First-principles data

CuPt-ordered GaAlAs2 (R3m) by PBE+D3(BJ) -> hole effective mass m$_h$* harmonically averaged over directions 0.160 mₑ
HfPbSi2N4O2 (P1) by DFT (PBE) (remark: doubtful) -> hole effective mass m$_h$* harmonically averaged over directions 1.363 mₑ
ordered In$_{0.4}$Ga$_{0.2}$Al$_{0.4}$N (R3m, No. 160) by DFT (PBEsol) -> hole effective mass m$_h$* harmonically averaged over directions 0.358 mₑ
WSSe, 2D form by DFT (PBEsol) -> hole effective mass m$_h$* harmonically averaged over directions 0.436 mₑ
ordered Mg$_{0.25}$Cd$_{0.5}$Hg$_{0.25}$Te (Cm, No. 8), -1.2% uniaxial deformation along [001] by PBE+D3(BJ) -> hole effective mass m$_h$* harmonically averaged over directions 0.178 mₑ
bismuth sulphide (Pnma, No. 62), +1% uniaxial deformation along [010] by PBE+D3(BJ) -> hole effective mass m$_h$* harmonically averaged over directions 1.851 mₑ, strain-induced change in total energy 0.492 meV atom⁻¹, uniaxial stress (tension positive) 0.722 GPa
iron(III) titanate (Cmc2$_1$, No. 36), -1.5% uniaxial deformation along [100] by DFT (PBE) -> hole effective mass m$_h$* harmonically averaged over directions 1.359 mₑ, maximum local spin moment 3.869 μB, strain-induced change in total energy 1.255 meV atom⁻¹, uniaxial stress (tension positive) -2.230 GPa
H-LaBO3 (P21/m), +2% uniaxial strain along [001] by DFT (PBEsol) -> hole effective mass m$_h$* harmonically averaged over directions 1.412 mₑ
GeSiN$_2$O (Cc, No. 9), (001)-plane biaxial strain: +3% by DFT (PBE) -> hole effective mass m$_h$* harmonically averaged over directions 2.514 mₑ, mean in-plane stress σ$_∥$ (positive = tensile) 7.936 GPa
InGaAlP3 (Imm2), +3% biaxial strain in the (001) plane by DFT (PBE) -> hole effective mass m$_h$* harmonically averaged over directions 0.245 mₑ, strain-induced change in total energy 13.23 meV atom⁻¹, mean in-plane stress σ$_∥$ (positive = tensile) 3.067 GPa
ScInO3 (R32) by DFT (PBE) (remark: doubtful) -> hole effective mass m$_h$* harmonically averaged over directions 1.496 mₑ
Pb$_3$ZrTi$_2$O$_9$ (Cm, No. 8) by WC -> hole effective mass m$_h$* harmonically averaged over directions 0.523 mₑ
LaYAl2O6 (R32) by revPBE (remark: doubtful) -> hole effective mass m$_h$* harmonically averaged over directions 1.017 mₑ
ordered MoSe$_{0.75}$S$_{1.25}$ (Cm, No. 8), (100)-plane biaxial strain: -3.6% by r2SCAN+D3(BJ) -> hole effective mass m$_h$* harmonically averaged over directions 1.079 mₑ, strain-induced change in total energy 44.14 meV atom⁻¹, mean in-plane stress σ$_∥$ (positive = tensile) -10.81 GPa
PbMg$_2$SSe$_2$ (P-3m1, No. 164) by revPBE -> hole effective mass m$_h$* harmonically averaged over directions 0.363 mₑ
LuGa$_3$O$_6$ (Cm, No. 8), (010)-plane biaxial strain: -1.2% by PBE+D3(BJ) -> hole effective mass m$_h$* harmonically averaged over directions 0.963 mₑ
InAl$_2$P$_2$As (P3m1, No. 156) by LAK -> hole effective mass m$_h$* harmonically averaged over directions 0.297 mₑ, G$_H$ 45.64 GPa, VRH Young's modulus 114.1 GPa, second-order elastic constant C$_{11}$ 141.7 GPa, second-order elastic constant C$_{12}$ 46.01 GPa
Y$_2$GeSnO$_7$ (Cm, No. 8), ε$_{biax}$ = -2.25% in the (010) plane, all other strains zero by DFT (PBE) (remark: doubtful) -> hole effective mass m$_h$* harmonically averaged over directions 3.518 mₑ
barium tellurate (F-43m, No. 216) by DFT (PBE) (remark: doubtful) -> hole effective mass m$_h$* harmonically averaged over directions 2.135 mₑ
Cd5S4Se (Cm) by GLLB-SC -> hole effective mass m$_h$* harmonically averaged over directions 0.405 mₑ
Li$_2$Sn$_2$O$_5$ (Ccc2, No. 37), +0.5% uniaxial deformation along [010] by DFT (PBEsol) -> hole effective mass m$_h$* harmonically averaged over directions 3.354 mₑ, strain-induced change in total energy 0.075 meV atom⁻¹, uniaxial stress (tension positive) 0.322 GPa
Ga$_7$Te$_{10}$ (R32, No. 155) by DFT (PBE) -> hole effective mass m$_h$* harmonically averaged over directions 2.206 mₑ
Sc$_5$InN$_6$ (C2/m, No. 12) by DFT (PBEsol) -> hole effective mass m$_h$* harmonically averaged over directions 0.496 mₑ
zirconium(IV) silicate (Ima2, No. 46), at 3 GPa by DFT (r2SCAN) (remark: doubtful) -> hole effective mass m$_h$* harmonically averaged over directions 2.569 mₑ